Calculations on the (11-20) LiNbO3-type lithium tantalate surface (10.3 Å thick film) with DFT-PBE (remark: doubtful: it includes the strain energy of another functional's geometry) yield a specific surface energy of 1.19 J m⁻².
Calculations on a (001) slab of calcium fluoride (CaF2) (space group Pnma) (3.5 Å thick film) with DFT-PBEsol yield a specific surface energy of 0.30 J m⁻². Experimentally, CaF2 (Fm-3m) has a surface energy of 0.45 J/m² (298 K).
Calculations on the (11-20) BiNaSSe surface (space group R3m) (4.1 Å thick film) with DFT-PBE (remark: doubtful: it includes the strain energy of another functional's geometry) yield a specific surface energy of 0.23 J m⁻².
With DFT-PBEsol, we obtain for the (11-20) surface of Cd3S2Se (space group P-3m1) (3.9 Å film) a specific surface energy of 0.47 J m⁻².
With DFT-PBE, we obtain for the (111) face-centered cubic silver surface (7.2 Å thick film) a specific surface energy of 0.77 J m⁻². Measurements on Ag (Fm-3m) find a mean surface energy of 1.14 J/m².
Calculations on the (010) surface of CuInSSe (space group Cc) (4.0 Å film) with DFT-PBE yield a specific surface energy of 0.28 J m⁻².
Calculations on the (010) surface of MgCd3S2Se2 (space group Cm) (8.4 Å film) with PET-OMat-S (machine-learned potential) yield a specific surface energy of 0.32 J m⁻².
Calculations on a (11-20) slab of titanium monosulfide (TiS) (space group P-6m2) (6.5 Å thick film) with BLYP (remark: doubtful: it includes the strain energy of another functional's geometry) yield a specific surface energy of 1.15 J m⁻².
With DFT (LDA), we obtain for the (10-10) surface of 2H-CuGaO2 (space group P63/mmc) (7.6 Å film) a specific surface energy of 0.98 J m⁻².
Calculations on a (110) slab of aluminum nitride (AlN) (space group F-43m) (15.5 Å thick film) with MEAM (force field) yield a specific surface energy of 1.80 J m⁻².
With MACE-MPA-0 (machine-learned potential), we obtain for the (100) surface of orthorhombic NiGe (space group Pnma) (10.8 Å film) a specific surface energy of 1.56 J m⁻².
Calculations on the (11-20) surface of NaAgClBr (space group R3m) (8.1 Å film) with DFT (LDA) (remark: doubtful: it includes the strain energy of another functional's geometry) yield a specific surface energy of 0.41 J m⁻².
With DFT-r2SCAN, we obtain for a (100) slab of Au-Ga compound AuGa (space group Pnma) (9.3 Å thick film) (remark: doubtful: it includes the strain energy of another functional's geometry) a specific surface energy of 0.92 J m⁻².
With PET-MAD-S 1.6 (machine-learned potential), we obtain for the (11-20) Al4N3P surface (space group P3m1) (6.5 Å thick film) a specific surface energy of 1.20 J m⁻².
Calculations on a (11-20) slab of sodium tin phosphide NaSnP (space group P63mc) (7.9 Å thick film) with DFT-PBEsol (remark: doubtful: it includes the strain energy of another functional's geometry) yield a specific surface energy of 0.63 J m⁻².
Calculations on the (001) rutile vanadium dioxide surface (5.7 Å thick film) with DFT-PBE yield a specific surface energy of 0.97 J m⁻².